First-principles data

monoclinic ordered Hf₀.₅Zr₀.₅Ta₁.₅Nb₀.₅C₃ in Cm, +0.75% uniaxial deformation along [001] by SevenNet-0 (machine-learned potential) → energy relative to the unstrained cell 0.628 meV/atom, uniaxial stress, positive in tension 2.289 GPa
cubic ordered Ba₀.₅Sr₀.₅TiO₃ in Fm3̄m, +2.4% biaxial strain in (110), no Poisson relaxation by DFT-LDA → mean distance to the nearest neighbour 2.138 Å, shortest distance from Ti to its first shell of neighbours 1.976 Å, longest distance from Ti to its first shell of neighbours 2.000 Å
WMo3Se8 in Pmm2 by HSE06@PBE → calculated band gap 1.34 eV
cubic ordered InAs₀.₇₅P₀.₂₅ in P4̄3m by GFN1-xTB (tight binding) → Vickers hardness (empirical estimate) 1.900 GPa, longitudinal speed of sound in a polycrystal 3.694 km/s, transverse speed of sound in a polycrystal 1.532 km/s, elastic Debye temperature 170.6 K
Ga2In3YN6 in Amm2 by PET-OMAD-S (machine-learned potential) → energy of formation -0.22 eV per atom
trigonal AlGaInSb₃ in P3m1 by DFT (PBE) → volume 32.0 Å³ per atom
Ga2GeSiO7 in Cm by MACE-MPA-0+D3(BJ) (machine-learned potential) → energy of formation -2.23 eV per atom
WC-type NTa, biaxial ε∥ = +0.5%, (0001) plane by DFT (PBE) → density of states within about 0.2 eV of the Fermi level 0.035 states/eV per atom, energy relative to the unstrained cell 1.120 meV/atom, mean in-plane stress, positive in tension 3.850 GPa